Computed values

[a dielectric-dependent hybrid with spin–orbit coupling] SrZrO₃/Ba₀.₅Pb₀.₅HfO₃ (substrate: Ba₀.₅Pb₀.₅HfO₃(001)): valence band offset ΔE_v (positive if lower in Ba₀.₅Pb₀.₅HfO₃) = -0.760 eV, calculated bandgap of SrZrO₃ = 5.905 eV, calculated bandgap of Ba₀.₅Pb₀.₅HfO₃ = 4.485 eV
[a dielectric-dependent hybrid with spin–orbit coupling] Sr₀.₅Pb₀.₅ZrO₃/LaSc₀.₂₅Lu₀.₇₅O₃ (substrate: LaSc₀.₂₅Lu₀.₇₅O₃(001)): valence band offset ΔE_v (positive if lower in LaSc₀.₂₅Lu₀.₇₅O₃) = 0.406 eV, calculated bandgap of Sr₀.₅Pb₀.₅ZrO₃ = 4.373 eV, calculated bandgap of LaSc₀.₂₅Lu₀.₇₅O₃ = 6.296 eV
[a dielectric-dependent hybrid with spin–orbit coupling] KTaO₃/K₀.₅Ag₀.₅TaO₃ (substrate: KTaO₃(001)): valence band offset ΔE_v (positive if lower in K₀.₅Ag₀.₅TaO₃) = -0.275 eV, calculated bandgap of KTaO₃ = 3.775 eV, calculated bandgap of K₀.₅Ag₀.₅TaO₃ = 3.576 eV
[a dielectric-dependent hybrid with spin–orbit coupling] PbTi0.25Ge0.75O3/K0.5Ag0.5SbO3 on PbTi0.25Ge0.75O3(001): valence band offset ΔE_v (positive if lower in K₀.₅Ag₀.₅SbO₃) = 0.443 eV, calculated bandgap of PbTi₀.₂₅Ge₀.₇₅O₃ = 2.773 eV, calculated bandgap of K₀.₅Ag₀.₅SbO₃ = 1.225 eV
[a dielectric-dependent hybrid with spin–orbit coupling] β-AlGaO₃/β-Al₀.₂₅Ga₁.₇₅O₃ (substrate: β-Ga₂O₃(2̄01)) (remark: this method failed a lab check: barrier for holes): valence band offset ΔE_v (positive if lower in β-Al₀.₂₅Ga₁.₇₅O₃) = -0.147 eV
[a dielectric-dependent hybrid with spin–orbit coupling] BaHf₀.₅Ti₀.₅O₃/La₀.₅Y₀.₅ScO₃ (substrate: BaHf₀.₅Ti₀.₅O₃(001)): valence band offset ΔE_v (positive if lower in La₀.₅Y₀.₅ScO₃) = -0.061 eV, calculated bandgap of BaHf₀.₅Ti₀.₅O₃ = 4.217 eV, calculated bandgap of La₀.₅Y₀.₅ScO₃ = 6.099 eV
[HSE06 with spin–orbit coupling] GaN/In₀.₁₈₇₅Al₀.₄₃₇₅Ga₀.₃₇₅N (substrate: GaN(0001)) (remark: this method failed a lab check: barrier for holes): valence band offset ΔE_v (positive if lower in In₀.₁₈₇₅Al₀.₄₃₇₅Ga₀.₃₇₅N) = 0.076 eV
[a dielectric-dependent hybrid with spin–orbit coupling] LaSc₀.₂₅In₀.₇₅O₃/SrHf₀.₇₅Sn₀.₂₅O₃ (substrate: SrHf₀.₇₅Sn₀.₂₅O₃(001)): valence band offset ΔE_v (positive if lower in SrHf₀.₇₅Sn₀.₂₅O₃) = 0.770 eV, calculated bandgap of LaSc₀.₂₅In₀.₇₅O₃ = 5.475 eV, calculated bandgap of SrHf₀.₇₅Sn₀.₂₅O₃ = 6.666 eV